Simulation summary

MgRhPt₂ (space group #123) by r²SCAN -> ħω_p 6.29 eV, root-mean-square Fermi velocity 5.88 ×10⁵ m/s, figure of merit ρ_0λ 7.93 ×10⁻¹⁶ Ω m², ω_p,min 5.86 eV, maximum plasma frequency 6.50 eV, product of resistivity and electron mean free path along the most favourable axis 7.68 ×10⁻¹⁶ Ω m²